Simulation summary

Q: What does optB88-vdW//rev-vdW-DF2 give for the reaction 3 Al(N(CH3)2)3(g) + Sc(N(CH3)2)3(g) → Al3Sc(s) + 12 CH3NCH2(g) + 6 H2(g) (remark: this method missed its lab check, putting depositions too far uphill)?
A: The electronic reaction energy is 16.21 eV, the reaction free energy with each gas at 1 bar (200 °C) is 4.34 eV, the reaction free energy with each gas at 1 bar (300 °C) is 2.29 eV and the reaction free energy with each gas at 1 bar (400 °C) is 0.23 eV.

Task: estimate the rev-vdW-DF2 result for the reaction RhCp(CO)2(g) + 2 Al(CH3)3(g) → RhAl(s) + AlCp(g) + 2/3 CH2CHCCH(g) + 2 CO(g) + H2(g) + 10/3 CH4(g) (remark: this method missed its lab check, putting depositions too far uphill).
Answer: electronic reaction energy 0.51 eV, reaction free energy with each gas at 1 bar (200 °C) -2.33 eV, reaction free energy with each gas at 1 bar (300 °C) -2.86 eV and reaction free energy with each gas at 1 bar (400 °C) -3.38 eV

Task: estimate the RPBE//rev-vdW-DF2 result for the reaction Ir(acac)(CO)2(g) + AlH(CH3)2(g) → IrAl(s) + CH3C(O)CHCCH2(g) + 1/3 CH3CCH(g) + 3 CO(g) + 10/3 H2(g) (acac: acetylacetonate) (remark: this method missed its lab check, putting depositions too far uphill).
Answer: electronic reaction energy 3.54 eV, reaction free energy with each gas at 1 bar (200 °C) -0.73 eV, reaction free energy with each gas at 1 bar (300 °C) -1.47 eV and reaction free energy with each gas at 1 bar (400 °C) -2.21 eV

Task: estimate the RPBE//rev-vdW-DF2 result for the reaction Ru(EtCp)(dmpd)(g) + 14 NH3(g) → Ru(s) + 14 HCN(g) + 24 H2(g) (dmpd: 2,4-dimethylpentadienyl) (remark: this method missed its lab check, putting depositions too far uphill).
Answer: electronic reaction energy 28.67 eV, reaction free energy with each gas at 1 bar (200 °C) 8.38 eV, reaction free energy with each gas at 1 bar (300 °C) 5.30 eV and reaction free energy with each gas at 1 bar (400 °C) 2.17 eV

Q: What does optB88-vdW//rev-vdW-DF2 give for the reaction MoF6(g) + 3 HCHO(g) → Mo(s) + 3 CO(g) + 6 HF(g) (remark: this method missed its lab check, putting depositions too far uphill)?
A: The electronic reaction energy is 2.98 eV, the reaction free energy with each gas at 1 bar (200 °C) is -0.52 eV, the reaction free energy with each gas at 1 bar (300 °C) is -1.22 eV and the reaction free energy with each gas at 1 bar (400 °C) is -1.92 eV.

Task: estimate the RPBE//rev-vdW-DF2 result for the reaction IrCp(CO)2(g) + 2 H2O(g) → Ir(s) + 3/4 CpH(g) + 3/4 CO2(g) + 5/2 CO(g) + 9/4 H2(g) (remark: this method missed its lab check, putting depositions too far uphill).
Answer: electronic reaction energy 2.49 eV, reaction free energy with each gas at 1 bar (200 °C) -0.07 eV, reaction free energy with each gas at 1 bar (300 °C) -0.49 eV and reaction free energy with each gas at 1 bar (400 °C) -0.92 eV

Task: estimate the RPBE//rev-vdW-DF2 result for the reaction Rh(CH2CHCH2)(CO)2(g) + 1/4 H2O(g) → Rh(s) + 11/12 CH3CHCH2(g) + 9/4 CO(g) (remark: this method missed its lab check, putting depositions too far uphill).
Answer: electronic reaction energy 1.18 eV, reaction free energy with each gas at 1 bar (200 °C) -0.23 eV, reaction free energy with each gas at 1 bar (300 °C) -0.50 eV and reaction free energy with each gas at 1 bar (400 °C) -0.76 eV

Task: estimate the RPBE//rev-vdW-DF2 result for the reaction Ru(tmm)(CO)3(g) + SiH3CH3(g) → RuSi(s) + 5/3 CH3CCH(g) + 3 CO(g) + 8/3 H2(g) (tmm: trimethylenemethane) (remark: this method missed its lab check, putting depositions too far uphill).
Answer: electronic reaction energy 4.10 eV, reaction free energy with each gas at 1 bar (200 °C) 0.02 eV, reaction free energy with each gas at 1 bar (300 °C) -0.72 eV and reaction free energy with each gas at 1 bar (400 °C) -1.46 eV

Task: estimate the RPBE//rev-vdW-DF2 result for the reaction Co(CH2CHCH2)(CO)3(g) + AlH(CH3)2(g) → CoAl(s) + 5/2 C2H2(g) + 3 CO(g) + 7/2 H2(g) (remark: this method missed its lab check, putting depositions too far uphill).
Answer: electronic reaction energy 6.94 eV, reaction free energy with each gas at 1 bar (200 °C) 1.86 eV, reaction free energy with each gas at 1 bar (300 °C) 0.98 eV and reaction free energy with each gas at 1 bar (400 °C) 0.09 eV

Task: estimate the rev-vdW-DF2 result for the reaction Ni(acac)2(g) + 3/2 [Al(N(CH3)2)3]2(g) → NiAl(s) + 2 Al(N(CH3)2)2(acac)(g) + 5 CH3NCH2(g) + 5/2 H2(g) (acac: acetylacetonate) (remark: this method missed its lab check, putting depositions too far uphill).
Answer: electronic reaction energy 4.60 eV, reaction free energy with each gas at 1 bar (200 °C) -1.86 eV, reaction free energy with each gas at 1 bar (300 °C) -3.00 eV and reaction free energy with each gas at 1 bar (400 °C) -4.14 eV

Task: estimate the rev-vdW-DF2 result for the reaction TiCpCl3(g) + 7/6 Si3H8(g) → TiSi2(s) + CpH(g) + 3/2 SiCl2(g) + 25/6 H2(g) (remark: this method missed its lab check, putting depositions too far uphill).
Answer: electronic reaction energy 2.29 eV, reaction free energy with each gas at 1 bar (200 °C) -0.38 eV, reaction free energy with each gas at 1 bar (300 °C) -0.89 eV and reaction free energy with each gas at 1 bar (400 °C) -1.39 eV

Task: estimate the r²SCAN+rVV10//rev-vdW-DF2 result for the reaction Ni(EtCp)2(g) + 6 SiH2Cl2(g) → NiSi2(s) + 2 cyclo[C(CCH2)CHCHCHCH](g) + 4 SiHCl3(g) + 7 H2(g) (remark: this method missed its lab check, putting depositions too far uphill).
Answer: electronic reaction energy 4.60 eV, reaction free energy with each gas at 1 bar (200 °C) 0.35 eV, reaction free energy with each gas at 1 bar (300 °C) -0.35 eV and reaction free energy with each gas at 1 bar (400 °C) -1.06 eV